Calculated properties

With PBEsol, we obtain for orthorhombic Nb3Mo3RuIr (Pmm2, #25) a volume of 15.8 Å³ per atom. Calculations on tetragonal Mg2ZrCu4Ge (P4/mmm, #123) with HSE06 yield a volume of 15.7 Å³ per atom.